Simulation summary

| Compound | Symmetry | Case | Functional | Net moment [μB/atom] |
|---|---|---|---|---|
| Nb3MoO8 | Cmmm, #65 | (100) in-plane biaxial strain of -1% | GGA-PBEsol | 0.09 |
| Ca2Co3P4 | I4/mmm | - | GGA-PBE | 0.00 |
| VTaO4 | I41md, #109 | - | BLYP | 0.33 |
| Ca2Co7P4 | Pmn21, #31 | - | GGA-PBE | 0.08 |